Simulation summary

optB88-vdW run on Sn5Ge7 [P3, #143] finished: D(E) averaged from about 0.4 eV below to about 0.4 eV above E_F = 0.127 states/eV per atom
DFT-HSE06 run on cubic double perovskite Ba2UZnO6 finished: calculated maximum bandgap in the neighbourhood of the Fermi energy = 3.624 eV, calculated energy gap between occupied and unoccupied states = 3.624 eV
DFT-HSE06 run on Fe5Ga [C2/m] finished: D(E) averaged from about 0.4 eV below to about 0.4 eV above E_F = 0.397 states/eV per atom, spin polarization near E_F = -40.73 %, largest on-site spin moment = 3.088 μ_B
HISS run on YTi2Ga2 [I4/mmm], (100) surface, 6.0 Å film (remark: doubtful: the cells may be in different spin or electronic states, so their differences needn't come from the stated change) finished: D(E) averaged from about 0.2 eV below to about 0.2 eV above E_F = 0.453 states/eV per atom, spin polarization near E_F = -20.22 %
DFT-HSE06 run on MnAlSi [P4/nmm, #129], (001) slab, 17.1 Å thick layer finished: calculated E_g = 0.00 eV
DFT-r2SCAN run on Sc2Hf3N4 [P-3m1, #164], (10-10) slab, 11.0 Å thick layer finished: mean nearest-neighbour distance = 2.161 angstrom, film thickness t from the outermost nuclear positions = 9.854 angstrom, minimum interatomic distance = 2.004 angstrom
revTPSS run on CsRbY2Se4 [P-6m2] finished: calculated E_g = 2.04 eV
PET-OMAD-S (machine-learned potential) run on Pb6SSeTe4 [P1, #1], Al(Pb) defect (next to 2 S and 4 Te), 1/18 substitution (remark: doubtful) finished: substitution energy = 0.02 eV
HISS run on HfTi2Se, (110)-oriented film, ca. 10 Å thick, in the ordered crystal's own setting, outermost Ti sites occupied by Mo finished: calculated E_g = 0.00 eV
HSE06+D3(BJ) run on Hf3TiTe8 [R-3m], sheet, 1 layer finished: calculated E_g = 0.00 eV
HSE12s+SOC run on ordered IrIn0.5Ga0.5 [P4/mmm, #123], (110) slab, 10.5 Å thick layer finished: calculated E_g = 0.00 eV
PET-OMat-S (machine-learned potential) run on Pt3Pd2 [I4/mmm, #139] finished: lowest zone-centre optic mode frequency (negative when imaginary) = 57.56 cm^-1